crystal & space group & functional & binding energy of the lowest zero-momentum exciton [eV] & spectral position of the lowest-energy bright exciton [eV] & RI at 589 nm (incl. excitons) \\
\hline
monoclinic B$_{2}$S$_{2}$O$_{9}$ & C2 & HSE06+BSE & 2.280 & 7.227 & 1.656 \\